* Au7In2Ge2 (No. 12): r2SCAN optical absorption per unit volume of a small spherical particle in water between 400 and 700 nm 12 μm²/μm³, optical absorption per unit volume of a small spherical particle in water between 700 and 1350 nm 2.9 μm²/μm³
* Y2Cu2In3 (C2/m): r2SCAN optical absorption per unit volume of a small spherical particle in water between 400 and 700 nm 18 μm²/μm³, optical absorption per unit volume of a small spherical particle in water between 700 and 1350 nm 4.7 μm²/μm³
* CrMnFeAl (No. 160): r2SCAN optical absorption per unit volume of a small spherical particle in water between 400 and 700 nm 12 μm²/μm³, optical absorption per unit volume of a small spherical particle in water between 700 and 1350 nm 4.1 μm²/μm³
* Nd2Mn3Cu9P7 (No. 174): r2SCAN optical absorption per unit volume of a small spherical particle in water between 400 and 700 nm 12 μm²/μm³, optical absorption per unit volume of a small spherical particle in water between 700 and 1350 nm 3.3 μm²/μm³
* CaRu2C2 (No. 139): r2SCAN optical absorption per unit volume of a small spherical particle in water between 400 and 700 nm 13 μm²/μm³, optical absorption per unit volume of a small spherical particle in water between 700 and 1350 nm 10 μm²/μm³
* HfPtZn2 (No. 63): r2SCAN optical absorption per unit volume of a small spherical particle in water between 400 and 700 nm 18 μm²/μm³, optical absorption per unit volume of a small spherical particle in water between 700 and 1350 nm 4.5 μm²/μm³
* ScCu4Al (F-43m): r2SCAN optical absorption per unit volume of a small spherical particle in water between 400 and 700 nm 15 μm²/μm³, optical absorption per unit volume of a small spherical particle in water between 700 and 1350 nm 1.7 μm²/μm³
* Zr3TaS8 (No. 166): r²SCAN+rVV10 optical absorption per unit volume of a small spherical particle in water between 400 and 700 nm 12 μm²/μm³, optical absorption per unit volume of a small spherical particle in water between 700 and 1350 nm 1.2 μm²/μm³
* V5WMo4 (No. 123): r2SCAN optical absorption per unit volume of a small spherical particle in water between 400 and 700 nm 10 μm²/μm³, optical absorption per unit volume of a small spherical particle in water between 700 and 1350 nm 4.2 μm²/μm³
* ZrAuZnSn (No. 47): r2SCAN optical absorption per unit volume of a small spherical particle in water between 400 and 700 nm 12 μm²/μm³, optical absorption per unit volume of a small spherical particle in water between 700 and 1350 nm 6.2 μm²/μm³
* Ca3Rh4Sn2 (No. 12): r2SCAN optical absorption per unit volume of a small spherical particle in water between 400 and 700 nm 19 μm²/μm³, optical absorption per unit volume of a small spherical particle in water between 700 and 1350 nm 5.7 μm²/μm³
* La2RuGe3 (No. 69): r2SCAN optical absorption per unit volume of a small spherical particle in water between 400 and 700 nm 14 μm²/μm³, optical absorption per unit volume of a small spherical particle in water between 700 and 1350 nm 5.9 μm²/μm³
* Sc2NiAl (No. 25): r2SCAN optical absorption per unit volume of a small spherical particle in water between 400 and 700 nm 14 μm²/μm³, optical absorption per unit volume of a small spherical particle in water between 700 and 1350 nm 7.1 μm²/μm³
* ScZn11Si (C2/m): r2SCAN optical absorption per unit volume of a small spherical particle in water between 400 and 700 nm 7.3 μm²/μm³, optical absorption per unit volume of a small spherical particle in water between 700 and 1350 nm 2.8 μm²/μm³
* Ca2NiGe3 (No. 69): r2SCAN optical absorption per unit volume of a small spherical particle in water between 400 and 700 nm 14 μm²/μm³, optical absorption per unit volume of a small spherical particle in water between 700 and 1350 nm 7.4 μm²/μm³
* Sc2Ni4ZnGa3 (P-4m2): r2SCAN optical absorption per unit volume of a small spherical particle in water between 400 and 700 nm 18 μm²/μm³, optical absorption per unit volume of a small spherical particle in water between 700 and 1350 nm 5.3 μm²/μm³
* La2Rh3PtSi4 (No. 115): r2SCAN optical absorption per unit volume of a small spherical particle in water between 400 and 700 nm 20 μm²/μm³, optical absorption per unit volume of a small spherical particle in water between 700 and 1350 nm 6.2 μm²/μm³
* GeNb2Se6 (No. 12): r²SCAN+rVV10 optical absorption per unit volume of a small spherical particle in water between 400 and 700 nm 12 μm²/μm³, optical absorption per unit volume of a small spherical particle in water between 700 and 1350 nm 6.0 μm²/μm³
* SrRu2B2 (No. 139): r2SCAN optical absorption per unit volume of a small spherical particle in water between 400 and 700 nm 13 μm²/μm³, optical absorption per unit volume of a small spherical particle in water between 700 and 1350 nm 6.2 μm²/μm³
* CaAuCd (No. 62): r2SCAN optical absorption per unit volume of a small spherical particle in water between 400 and 700 nm 24 μm²/μm³, optical absorption per unit volume of a small spherical particle in water between 700 and 1350 nm 5.5 μm²/μm³
* HfSnSb (No. 129): r2SCAN optical absorption per unit volume of a small spherical particle in water between 400 and 700 nm 9.3 μm²/μm³, optical absorption per unit volume of a small spherical particle in water between 700 and 1350 nm 6.3 μm²/μm³
* LiPuRuRh (F-43m): r2SCAN optical absorption per unit volume of a small spherical particle in water between 400 and 700 nm 9.5 μm²/μm³, optical absorption per unit volume of a small spherical particle in water between 700 and 1350 nm 3.8 μm²/μm³
* ScPdAl2 (No. 63): r2SCAN optical absorption per unit volume of a small spherical particle in water between 400 and 700 nm 19 μm²/μm³, optical absorption per unit volume of a small spherical particle in water between 700 and 1350 nm 5.1 μm²/μm³
* TaRu3P2 (No. 26): r2SCAN optical absorption per unit volume of a small spherical particle in water between 400 and 700 nm 9.3 μm²/μm³, optical absorption per unit volume of a small spherical particle in water between 700 and 1350 nm 2.7 μm²/μm³